First-principles data

## O monovacancy near the interface of ZnO(11-20) capped with amorphous Al2O3, 2.3 Å into the ZnO from interface 1, at a site bonded to 4 Zn
DFT-HSE06 results
remark: one site in one model; this method missed its lab check
isotropic Zn-67 hyperfine coupling of the atom with the most spin (charge state +1): 201.1 MHz